{"formula": "Ru3Zn", "sg": "P-6m2", "case": "-1% biaxial strain in the (10-10) plane", "xc": "r²SCAN+SOC", "density of states within about 0.2 eV of the Fermi energy [states/eV per atom]": 0.562, "average electron speed at the Fermi level [10⁵ m/s]": 5.162}
{"formula": "Ta", "sg": "Im-3m", "case": "+2.4% uniaxial strain along [111]", "xc": "HSE06", "density of states within about 0.2 eV of the Fermi energy [states/eV per atom]": 1.104, "average electron speed at the Fermi level [10⁵ m/s]": 6.852, "E_strain [meV per atom]": 6.377, "longitudinal stress in uniaxial tension (+) or compression (−) [GPa]": 5.177}
{"formula": "tetragonal AlNbNiRu", "sg": "I-4m2", "case": "at p = 4 GPa", "xc": "LDA", "density of states within about 0.2 eV of the Fermi energy [states/eV per atom]": 0.664, "average electron speed at the Fermi level [10⁵ m/s]": 2.413}
{"formula": "tetragonal NiZr3", "sg": "P4/mmm", "xc": "HSE06", "density of states within about 0.2 eV of the Fermi energy [states/eV per atom]": 0.683, "average electron speed at the Fermi level [10⁵ m/s]": 3.880, "Hill-averaged shear modulus G_H [GPa]": 45.20, "E_Hill [GPa]": 120.0, "elastic constant C11 [GPa]": 207.7, "elastic constant C12 [GPa]": 58.37}
{"formula": "tetragonal Mn2Sn2Sr", "sg": "I4/mmm", "xc": "r²SCAN", "density of states within about 0.2 eV of the Fermi energy [states/eV per atom]": 0.263, "maximum site-projected spin moment [μB]": 4.034}
{"formula": "rhombohedral IrLa2Ni", "sg": "R3m", "xc": "r²SCAN+D3(BJ)", "density of states within about 0.2 eV of the Fermi energy [states/eV per atom]": 0.923}
{"formula": "rhombohedral Al4Ir2Pt", "sg": "R-3m", "xc": "r²SCAN+rVV10+SOC", "density of states within about 0.2 eV of the Fermi energy [states/eV per atom]": 0.254}
{"formula": "Pb4Bi", "sg": "P-3m1", "xc": "r²SCAN+SOC", "density of states within about 0.2 eV of the Fermi energy [states/eV per atom]": 0.592}
{"formula": "cubic GeNZn3", "sg": "Pm-3m", "xc": "PBEsol", "density of states within about 0.2 eV of the Fermi energy [states/eV per atom]": 0.426}
{"formula": "hexagonal MoN", "sg": "P6_3/mmc", "case": "biaxial ε_∥ = -2.4%, (10-10) plane", "xc": "LAK", "density of states within about 0.2 eV of the Fermi energy [states/eV per atom]": 0.349}
{"formula": "tetragonal AuTa3Zn2", "sg": "P4/mmm", "xc": "HSE06", "density of states within about 0.2 eV of the Fermi energy [states/eV per atom]": 0.367, "Hill-averaged shear modulus G_H [GPa]": 81.55, "E_Hill [GPa]": 211.6, "elastic constant C11 [GPa]": 308.7, "elastic constant C12 [GPa]": 79.87, "elastic constant C13 [GPa]": 136.8}
{"formula": "WNb2Mo3", "sg": "Cmmm", "xc": "WC", "density of states within about 0.2 eV of the Fermi energy [states/eV per atom]": 0.534}